DFT results

TiPBr (P3m1, #156), ultrathin sheet, 3L
functional: rVV10
remark: doubtful
electron affinity (EA): 4.3 eV

PbSnSeTe (R3m, #160), (11-20) slab, film thickness 4.4 Å
functional: DFT (PBEsol)
electron affinity (EA): 3.6 eV

1T-hafnium(IV) selenide, ultrathin sheet, 2L
functional: DFT (PBE)
electron affinity (EA): 5.1 eV

Bi<sub>2</sub>Sb<sub>2</sub>S<sub>3</sub>Te<sub>3</sub>, antimony-site titanium (6-fold site) in a sheet, sublattice concentration 1/4
functional: revPBE
remark: doubtful
electron affinity (EA): 4.8 eV

Bi2Se3 (Pnma), (100) surface, 5.8 Å film
functional: DFT-LDA
electron affinity (EA): 4.7 eV

ZnSnO3 (C2/m), (100) surface, 12.6 Å film
functional: DFT (r2SCAN)
electron affinity (EA): 5.3 eV

GeSb<sub>2</sub>Se<sub>4</sub> (R3m, #160), ultrathin sheet, thickness 1 layer
functional: DFT-LDA
remark: doubtful
electron affinity (EA): 5.7 eV

Ga<sub>2</sub>AlP<sub>3</sub> (Imm2, #44), (100) slab, film thickness 7.7 Å
functional: DFT (PBE)
electron affinity (EA): 4.1 eV

Cd<sub>2</sub>ZnSe<sub>3</sub> (I-4m2, #119), (100) slab, film thickness 8.5 Å
functional: HSE06@PBE
electron affinity (EA): 4.1 eV

beta-tin(IV) nitride, (0001) slab, film thickness 8.6 Å
functional: DFT (r2SCAN)
electron affinity (EA): 5.6 eV

low cristobalite (silicon dioxide), (001) slab, film thickness 15.5 Å
functional: DFT (PBEsol)
electron affinity (EA): 4.0 eV
experimental value: SiO2 (amorphous): electron affinity = 0.9 eV (298 K)

Hf2SnS5O, sheet
functional: DFT (PBE)
remark: doubtful
electron affinity (EA): 5.2 eV

BiSb<sub>3</sub>SeTe<sub>5</sub> (Cm, #8), ultrathin sheet, 2L
functional: r2SCAN+rVV10
electron affinity (EA): 4.4 eV

diphosphorus triselenide (P2<sub>1</sub>/c, #14), ultrathin sheet, 3L
functional: PBE+D4
electron affinity (EA): 3.7 eV

Ge<sub>3</sub>Si (P6<sub>3</sub>mc, #186), (10-10) slab, 13.6 Å layer with hydrogen surface passivation
functional: DFT-LDA
electron affinity (EA): 3.9 eV

calcia, (001) slab, film thickness 9.6 Å
functional: DFT (PBEsol)
electron affinity (EA): 1.1 eV
experimental value: CaO (Fm-3m): electron affinity = 0.8 eV (approximate)

2H-WSSe (P63mc), sheet, 1 layer
functional: PBE0@PBE
remark: doubtful
electron affinity (EA): 2.6 eV

indium(II) sulfide (P6<sub>3</sub>/mmc, #194), ultrathin sheet, thickness 1 layer
functional: PBE+D3
electron affinity (EA): 4.7 eV

monoclinic hafnium dioxide (P2<sub>1</sub>/c, #14), (001) slab, film thickness 5.3 Å
functional: DFT (PBE)
remark: doubtful: the cells may differ in a second way, such as a distortion that only some of them made, so their differences needn't come from the stated change
electron affinity (EA): 2.7 eV
experimental value: HfO2 (phase not stated): electron affinity = 2.5 eV

orthorhombic Sb2Se3 (Pnma), sheet, 2 layers
functional: rev-vdW-DF2
electron affinity (EA): 4.5 eV
experimental value: Sb2Se3 (Pnma): electron affinity = 4.15 eV

Al<sub>2</sub>SeS (R3m, #160), ultrathin sheet, 2L
functional: HSE06@PBE
remark: doubtful
electron affinity (EA): 3.8 eV

Cu<sub>4</sub>TiS<sub>4</sub> (I-42m, #121), (001) slab, film thickness 10.5 Å
functional: WC
electron affinity (EA): 4.9 eV

Ag2GeS3 (Cmc21), (100) surface, 17.5 Å film
functional: DFT (PBEsol)
electron affinity (EA): 4.7 eV

1T-PtSSe, ultrathin sheet, thickness 1 layer
functional: optB88-vdW
remark: doubtful
electron affinity (EA): 4.8 eV

Bi<sub>4</sub>PO<sub>4</sub>Cl (C2/m, #12), (010) slab, film thickness 3.8 Å
functional: DFT (PBE)
electron affinity (EA): 3.3 eV

Pb3SnI8 (P2/m), sheet, 1 layer
functional: PBE+D3
electron affinity (EA): 3.8 eV

MoSSe (Pm, #6), ultrathin sheet, thickness 1 layer
functional: PBE+rVV10L
remark: doubtful
electron affinity (EA): 4.3 eV

Sc<sub>4</sub>InN<sub>5</sub> (C2/m, #12), (110) slab, film thickness 12.1 Å
functional: DFT (PBE)
electron affinity (EA): 3.0 eV

costibite (cobalt sulfoantimonide), (100) slab, film thickness 3.6 Å
functional: DFT (PBE)
electron affinity (EA): 4.6 eV

CuPt-ordered GaAlAs2 (R3m), (11-20) surface, 12.1 Å film
functional: DFT (PBEsol)
electron affinity (EA): 4.3 eV

Na3AlGeSe (Ima2), (010) surface, 13.8 Å film
functional: RPBE+D3
electron affinity (EA): 2.0 eV

ZrSiC<sub>2</sub> (P6<sub>3</sub>mc, #186), (10-10) slab, film thickness 11.5 Å
functional: DFT (PBE)
electron affinity (EA): 2.5 eV